Simulation summary

Compound & Space group & Case & Theory & Remark & Result \\
\hline
LaFe4Al8 & I4/mmm & under 5 GPa & PBEsol & - & net moment 0.41 μB/atom \\
Hf4ZrRh & P4/mmm & - & PBEsol+DMFT & - & largest lasting moment of a d shell in the paramagnet 0.068 μB; largest instantaneous moment of a d shell 1.224 μB; mass enhancement of the quasiparticles 1.012 \\
Cd6STe5 & P3m1 & - & r2SCAN & - & onset of strong absorption (10 per μm) 2.644 eV; reflectance at 589 nm 24.55 %; refractive index at 589 nm 2.942; extinction coefficient at 589 nm 0.238; refractive index at 193 nm 1.489; extinction coefficient at 193 nm 2.062 \\
Ba2PtNiO6 & Fm-3m & - & PBEsol & - & net moment 0.40 μB/atom \\
UPdAs2 & P4/nmm & - & HSE06 & - & net moment 0.00 μB/atom \\
AlPS2 & P2/c & - & HSE06 & - & theoretical band gap 0.00 eV \\
La2Pd5PtSi & Cm & - & vdW-DF-cx & - & density of states within about 0.2 eV of the Fermi level 0.390 states/eV per atom \\
Mg2AgAlTe4 & I-42m & -1% isotropic strain within the (100) plane & r2SCAN+rVV10 & - & volume 31.6 Å³/atom \\
AgBC4N4 & P-43m & - & r2SCAN+D4 & doubtful & hole mass (harmonic mean over directions) 4.447 m_e \\
C3H6N6O5 & P2_1/c & under 3 GPa & HSE06+D3(BJ) & - & theoretical smallest direct gap 3.163 eV; hole mass (harmonic mean over directions) 4.841 m_e \\
Nb3Ni2 & P6_3/mmc & [11-20], [0001] shear strain component = +1.12% & vdW-DF2 & - & theoretical band gap 0.00 eV \\
SrCd4Mg & P4/mmm & - & MACE-MPA-0 (machine-learned potential) & without LO-TO splitting & top optical phonon 164 cm-1 \\
Ru3Mo2C2N3 & R3m & under 16 GPa & r2SCAN & doubtful: the average over energy may be far from the value at the Fermi level itself, and can even change the other way & density of states within about 0.2 eV of the Fermi level 0.472 states/eV per atom \\
C6H5N3OS & P2_1 & under 6 GPa & HSE06+D3(BJ) & - & theoretical band gap 3.20 eV \\
Hg3WN4 & I-42m & +2% uniaxial deformation along [001] & r2SCAN & doubtful: a label or description may not fit the structure that was computed & longest distance from N to its first shell of neighbours 1.882 Å \\
CTe2 & P4_2/mnm & under 1.5 GPa & r2SCAN+D3(BJ) & - & volume 31.8 Å³/atom \\
chalcopyrite MgGeAs2 & - & - & PET-OMat-S (machine-learned potential) & - & volume 25.6 Å³/atom \\
Mg2Al3GaO8 & R-3m & - & HSE06+BSE & - & refractive index at 589 nm with excitons 1.782 \\
Ga5H9 & I4mm & - & r2SCAN+D3(BJ) & - & onset of strong absorption (10 per μm) 3.297 eV; reflectance at 589 nm 14.62 %; refractive index at 589 nm 2.238; extinction coefficient at 589 nm 0.000; refractive index at 193 nm 1.618; extinction coefficient at 193 nm 1.253 \\
epsilon1-Cu3Ge & Pmmn & +2.4% [010] uniaxial strain, lateral dimensions fixed & PBEsol & - & density of states within about 0.2 eV of the Fermi level 0.276 states/eV per atom; energy relative to the unstrained cell 3.500 meV/atom; uniaxial stress, positive in tension 4.233 GPa \\
UAsTe & I4/mmm & - & r2SCAN & - & energy of formation -1.02 eV/atom \\
PtAl5 & P-3m1 & - & MS0 & - & volume 15.8 Å³/atom \\
Mg5Co6Al & Immm & - & HSE06 & doubtful: the cell isn't fully relaxed & net moment 0.93 μB/atom \\
Zr2TiCrS8 & P-3m1 & - & rev-vdW-DF2 & - & theoretical band gap 0.00 eV \\
K3Na2AuO2Te & P-4m2 & -1% isotropic strain within the (001) plane & r2SCAN+D4 & - & hole mass (harmonic mean over directions) 1.470 m_e; energy relative to the unstrained cell 0.981 meV/atom; mean in-plane stress, positive in tension -0.606 GPa \\
ordered Sr1.5Ca1.5Zn & P2/m & - & PBEsol & - & volume 35.5 Å³/atom \\
Ta2NbIr3Ga3 & Amm2 & - & PET-MAD-S 1.6 (machine-learned potential) & - & bulk modulus 200 GPa \\
CO2 & Pbcn & - & r2SCAN & doubtful & hole mass (harmonic mean over directions) 3.599 m_e \\
ScAu2Ga7 & I4/mmm & - & SevenNet-0 (machine-learned potential) & - & shear modulus (Hill average) 10.12 GPa; Young's modulus (Hill average) 28.92 GPa; elastic constant C11 84.96 GPa; elastic constant C12 51.70 GPa; elastic constant C13 65.35 GPa; elastic constant C33 80.75 GPa \\
Ba2SrI6 & P-62m & -1.6% uniaxial deformation along [11-20] & r2SCAN & - & energy relative to the unstrained cell 0.905 meV/atom; uniaxial stress, positive in tension -0.434 GPa \\
PtSnMoS6 & P3m1 & constrained to the PtSnMoSe6 lattice & rev-vdW-DF2 & - & density of states within about 0.2 eV of the Fermi level 0.352 states/eV per atom \\
Ta6Pt7 & R-3m & - & EAM (force field) & - & lowest optical phonon at the zone centre (negative if imaginary) 39.84 cm⁻¹ \\